First-principles data

Ru (0001), bare, (cyclopentadienyl)tris(dimethylamido)hafnium adsorbed on a full inhibitor layer of trimethoxy(propyl)silane (bound by Si(nPr)(OMe)3 → SiC6H15O3* + ½ H2; 1.9 per nm²), 1.57 nm² periodic slab model / optB88-vdW//r²SCAN+rVV10 (remark: not checked against measurements) / adsorption energy for molecular (undissociated) adsorption, negative if favorable -0.97 eV
bare W(110), full inhibitor layer of acetic acid (bound by AcOH → C2H3O2* + ½ H2), 1.48 nm² cell, 7.4 molecules per nm² / r²SCAN+rVV10 / mean O–W bond distance between adsorbate and surface 2.08 Å / mean Bader (QTAIM) charge of a molecule's largest adsorbed fragment -0.70 e / Δμ per cell vs. the uninhibited surface (positive for positive end outward) 1.73 e Å
gallium-doped tetragonal ZrO<sub>2</sub> (space group P42/nmc) with Ga on 6.25% of its cation sites and compensating vacancies on 1.56% of its O sites, epitaxially strained to the (001) plane of the polar phase at +1% biaxial strain, in its own lowest-energy orientation, single Zr<sub>30</sub>Ga<sub>2</sub>O<sub>63</sub> SQS / DFT-PBEsol (remark: the same calculation in r2SCAN+rVV10 missed its lab check; the tetragonal cell is distorted, and is tetragonal only on average; functionals disagree widely) / mean static dielectric constant at fixed strain 18.7 / static ε^S<sub>33</sub> in the film frame, with the fourfold axis in the film plane 20.8 / minimum principal static dielectric constant (clamped, constant strain) 15.3 / median principal value of the static relative permittivity tensor, constant strain 19.5 / greatest principal value of the static relative permittivity tensor at zero strain change 21.3
H-passivated Si(001)-(2×1) with +3.0% biaxial in-plane strain, reaction SiH2(g) + H* → SiH3* (insertion in a surface bond) at a surface Si atom, 2.51 nm² simulation cell / r²SCAN+rVV10 / d(Si-Si) of the new bond, product 2.34 Å / Si-H bond length of the newly formed bond in the product 1.49 Å
Rh (Fm-3m, no. 225), (211) facet / RPBE//rev-vdW-DF2 (remark: not checked against measurements) / work function φ 4.67 eV [lab value: Rh (fcc, Fm-3m): work function 4.75 eV (polycrystal)]
B* on Mo(110) with 10.7 pre-adsorbed F* per nm², periodic surface cell of 1.12 square nanometres / rev-vdW-DF2 (remark: the layer has a lower arrangement that the search missed) / shortest B-Mo distance (adsorbate B, surface Mo) 2.01 Å
gas-phase reaction BCl2(hmds) → BCl2 + hmds, hmds: bis(trimethylsilyl)amido / PBE0-D3(BJ) / d<sub>reactant</sub>(B-N), leaving ligand 1.397 Å / total bond order to the leaving ligand (Wiberg-Mayer analysis) 1.29 / relaxed bond stiffness (inverse compliance) of the bond being cleaved 594 N/m / QTAIM charge of the leaving ligand in the reactant -0.70 e / electronic bond dissociation energy without fragment relaxation 581 kJ/mol
the aqueous cleavage of the Si-N bond of Si(NH2)2-NH in the ring Si(NH2)2NH(SiH2NH)2 (a cluster model of silicon nitride) by F⁻, 3 further explicit waters, etchant at 1 mol/L, associative path / r²SCAN-D4/SMD//B3LYP-D4 (remark: this method missed its lab check; the change with temperature is unreliable; ωB97M-V's Si-N barriers are far below those from measured etch rates) / common logarithm of the transition-state theory (TST) rate per bond per second in 1 molar etchant at 80 °C 0.7